Calculated properties

formula  space group  system  functional  remark  result
substrate-free ZrO2 film with a thickness of 6 cation layers, cut parallel to the (100) plane of the polar Pca21 crystal  -  polar axis c, 1×2 cell, bare, doped with 1 Ge for Zr per 51 Å² cell, dopants in the outermost cation layer  one-shot HSE06 on r2SCAN+rVV10 orbitals and geometries  not checked against measurements; the k-mesh can miss a band edge  ionisation energy (face near the dopants) 8.32 eV; ionisation energy (far face) 8.35 eV; electron affinity (face near the dopants) 3.09 eV; electron affinity (far face) 3.12 eV; calculated band gap (counting any surface states) 5.2 eV
tetragonal Ni5La2C3  No. 127  structure optimized with r2SCAN  r²SCAN  -  product ρλ of resistivity and mean free path (constant mean free path, along a) 79.5 ×10⁻¹⁶ Ω m²; product ρλ of resistivity and mean free path (constant mean free path, along c) 74.1 ×10⁻¹⁶ Ω m²; product ρλ of resistivity and mean free path (constant mean free path, from the conductivity's mean over directions) 77.6 ×10⁻¹⁶ Ω m²
fluorine substituting for oxygen in amorphous indium gallium zinc oxide (In:Ga:Zn = 10:1:1)  -  O site, first coordination shell in the undefected structure: 3 In at 2.01, 2.12, 2.14 Å  HISS  a learned potential made the glass; not checked against measurements; one site in one model  reaction energy of filling the O vacancy (negative if favourable) (from ½F2, charge 0 when empty and +1 when filled, Fermi level at the conduction band minimum) -4.08 eV; reaction energy of filling the O vacancy (negative if favourable) (from ½F2, charge +2 when empty and +1 when filled, Fermi level at the conduction band minimum) -5.11 eV
amorphous phase of In-Ga-Zn-O with 5:1:3 cation stoichiometry  -  In atom (bonded to 6 O; 2.60 Å from the defect) at interstitial H (charge +1; as a hydroxyl; nearest metals In at 2.3 Å, In at 2.5 Å, In at 2.6 Å, Ga at 2.6 Å and In at 3.2 Å)  r²SCAN  such values missed their lab check, which had only other elements; a learned potential made the glass; the sign means little, as η is near 1  quadrupole coupling C_Q of ¹¹⁵In 108 MHz; field-gradient asymmetry η 0.98
tetragonal Zr5Te4  No. 87  structure optimized with r2SCAN  r2SCAN + Boltzmann transport with a constant relaxation time  this method missed its lab check on Hall coefficients for a constant mean free path; a component's sign depends on the scattering that is assumed  ordinary weak-field Hall coefficient at 295 K (negative if electron-like) (field along a) 2.13 ×10⁻¹⁰ m³/C; ordinary weak-field Hall coefficient at 295 K (negative if electron-like) (field along c) 8.83 ×10⁻¹⁰ m³/C; ordinary weak-field Hall coefficient at 295 K (negative if electron-like) (averaged over directions) 4.37 ×10⁻¹⁰ m³/C
clean (110) surface of molybdenum  -  MoCl5 adsorbed on a full inhibitor layer of pentanenitrile (bound by BuCN → C5H8N* + ½ H2; 2.6 per nm²), less one molecule per cell,, A = 1.54 nm² per cell  r2SCAN+rVV10  not checked against measurements  molecular adsorption energy (negative if bound) -6.13 eV
amorphous phase of In-Ga-Zn-O with 3:1:2 cation stoichiometry  -  Zn atom (bonded to 4 O at 1.95 to 2.07 Å), pristine, quenched model 7  LAK on r2SCAN geometries  such values missed their lab check; a learned potential made the glass  quadrupole coupling C_Q of ⁶⁷Zn -14.7 MHz
an O vacancy near the interface of amorphous Al2O3 on ZnO(11-20)  -  1.7 Å into the amorphous Al2O3 from interface 1, total charge +1, reaction: H in the O vacancy → the vacancy + H on a nearby anion  HISS  one path at one site in one model; not checked against measurements  forward barrier 2.41 eV; reverse barrier 0.31 eV; reaction energy (final less initial state) 2.09 eV